First-principles data

r²SCAN+rVV10 run on In4TiO4 [No. 82] finished: magnetic moment = 0.00 μB/atom
DFT-r2SCAN run on Ti3MoN5 [No. 8] finished: magnetic moment = 0.00 μB/atom
r²SCAN+rVV10 run on Al3SbTe3 [Pna21] finished: magnetic moment = 0.00 μB/atom
DFT-HSE06 run on BiAsO4 [P21/c] finished: magnetic moment = 0.00 μB/atom
DFT-r2SCAN run on Zn4PS2Br [No. 7] finished: magnetic moment = 0.00 μB/atom
DFT-r2SCAN run on CaNi7Pt56 [No. 225] finished: magnetic moment = 0.31 μB/atom
DFT-r2SCAN run on ZnInGaON2 [Cc] finished: magnetic moment = 0.00 μB/atom
DFT-r2SCAN run on CoPt [No. 51] finished: magnetic moment = 1.28 μB/atom [experiment: CoPt (CuAu type, P4/mmm): saturation moment per atom = 1 μB (0 K, ordered state)]
DFT-r2SCAN run on B7AsO12 [P31] finished: magnetic moment = 0.00 μB/atom
DFT-PBEsol run on Ni10In6PbGe10 [No. 38] finished: magnetic moment = 0.00 μB/atom
r²SCAN+U+rVV10 run on Tl4Cu11Sn3O18 [No. 12] (remark: the magnetic order is undecided) finished: magnetic moment = 0.08 μB/atom
DFT-PBEsol run on ReFeB4 [No. 51] finished: magnetic moment = 0.00 μB/atom
DFT-r2SCAN run on Mo2ReAl [Fm-3m] finished: magnetic moment = 0.00 μB/atom
DFT-r2SCAN run on Na4NiGe4O6 [No. 216] finished: magnetic moment = 0.00 μB/atom
DFT-r2SCAN run on BaThS3 [No. 62] finished: magnetic moment = 0.00 μB/atom
DFT-r2SCAN run on YSiTe3 [No. 2] finished: magnetic moment = 0.00 μB/atom
DFT-r2SCAN run on InGa(PO4)2 [No. 12] finished: magnetic moment = 0.00 μB/atom
r²SCAN+rVV10 run on Cu7S4 [Pnma] finished: magnetic moment = 0.00 μB/atom
r²SCAN+D4 run on Ga4Sb3Se4 [No. 149] finished: magnetic moment = 0.00 μB/atom
DFT-r2SCAN run on Ta4FeSi [No. 124] finished: magnetic moment = 0.00 μB/atom
DFT-r2SCAN run on CaMg7O8 [No. 225] finished: magnetic moment = 0.00 μB/atom
r²SCAN+rVV10 run on Ga7P7H3Cl3 [No. 31] finished: magnetic moment = 0.00 μB/atom
DFT-PBEsol run on Os3IrAl5Si [P4mm] finished: magnetic moment = 0.00 μB/atom
DFT-r2SCAN run on Tb6ScMg22 [No. 225] (remark: 4f moments left out) finished: magnetic moment = 0.00 μB/atom